We ran r²SCAN on Li2CrBr4 (C2/m, monoclinic) and found that its mean electron effective mass is 1.68 m_e.

When rhombohedral LaAlO3 (R-3c, rhombohedral) is calculated with PBEsol+D3(BJ), the mean electron effective mass is 0.77 m_e.

When Zr4N4AtI3 (P-1) is calculated with r2SCAN+D3(BJ), the mean electron effective mass is 0.44 m_e.

When LaScO3 (P2/c, monoclinic) (in the unit cell of LaLuO3) is calculated with HISS, the mean electron effective mass is 1.23 m_e.

When Pb2BO3Br (P321, trigonal) is calculated with GGA-PBEsol, the mean electron effective mass is 0.93 m_e.

We ran GGA-PBEsol on Mg2GeS4 (Fd-3m, cubic) (remark: doubtful: the gap is so narrow that the bands may be inverted) and found that its mean electron effective mass is 0.08 m_e.

We ran r2SCAN+D3(BJ) on C12H8AgN5O3 (C2) and found that its mean electron effective mass is 2.52 m_e.

When a sheet of InGa2TeSe2 (+3% uniaxial strain in its plane, at right angles to a shortest lattice vector) is calculated with GGA-PBEsol, the mean electron effective mass is 0.15 m_e.

We ran HSE06+D3(BJ) on C4H8Cl2N8Zn (P2_1/c, monoclinic) (pressurized to 6 GPa) and found that its mean electron effective mass is 1.85 m_e.

We ran r2SCAN+D3(BJ) on C16H10ZnN4O2 (P-1) (remark: doubtful: it relaxed to a cell whose proportions differ from the given one's by over 8%) and found that its mean electron effective mass is 6.36 m_e.

When Mo3Se5Te (Cm) is calculated with rev-vdW-DF2 (remark: doubtful), the mean electron effective mass is 0.59 m_e.

We ran GGA-PBEsol on KLaTe4 (P4/nbm, tetragonal) (remark: doubtful: the gap is so narrow that the bands may be inverted) and found that its mean electron effective mass is 0.38 m_e.

When BaVI4 (P2/m, monoclinic) is calculated with vdW-DF-cx, the mean electron effective mass is 1.07 m_e.

When Ba2GeTe3 (P-3m1) is calculated with GGA-PBEsol, the mean electron effective mass is 0.23 m_e.

When PbSbSe2I (C2/m, monoclinic) (pressurized to 3 GPa) is calculated with GGA-PBEsol, the mean electron effective mass is 0.21 m_e.

When ScGaNb2O8 (P-1) (+4.5% biaxial strain in the (010) plane) is calculated with GGA-PBEsol, the mean electron effective mass is 2.72 m_e.

When BaPd2S4 (P2_1/m, monoclinic) (ε_biax = +1.6% in the (001) plane, all other strains zero) is calculated with r²SCAN, the mean electron effective mass is 0.95 m_e.

When RuP4 (C2221) is calculated with r2SCAN+rVV10, the mean electron effective mass is 0.33 m_e.

When Sr3Al2O6 (I4/mmm, tetragonal) (biaxial ε∥ = -2.4%, (100) plane) is calculated with DFT-LDA, the mean electron effective mass is 0.57 m_e.

When calcium ferrite-type CaAl2O4 (Pnma) (at 16 GPa) is calculated with HSE, the mean electron effective mass is 0.77 m_e.

When rock salt CaO (Fm-3m, cubic) (biaxial ε∥ = -3.6%, (110) plane) is calculated with HSE, the mean electron effective mass is 0.53 m_e. Experimentally, unstrained CaO (phase not stated) has an electron mass of 0.68 m_e (700 to 800 K, polaron, Hall mobility).

We ran GGA-PBEsol on ordered PbHg1.5Zn0.5S3 (P3m1, trigonal) and found that its mean electron effective mass is 0.16 m_e.

When MgCu2SiSSe3 (Cm) is calculated with r²SCAN, the mean electron effective mass is 0.19 m_e.

We ran HSE12s on hexagonal ZnTe (P6_3mc, hexagonal) (+2% [11-20] uniaxial strain) and found that its mean electron effective mass is 0.12 m_e. Experimentally, unstrained ZnTe (F-43m) has an electron mass of 0.124 m_e.